Computed values

At the r²SCAN level, Ir3Ni2Sr in P6/mmm shows a middle principal plasma frequency normalised by the highest of 1, an integrated solar absorptance A_sol of an optically flat surface of 29 %, a T_vis (daylight, 10 nm thick film) of 14 %, a −ε_1/ε_2 at 633 nm of 0.28, a power reflection coefficient at 633 nm of 65 % and a polarization-dependent reflectance difference (633 nm) of 2 points.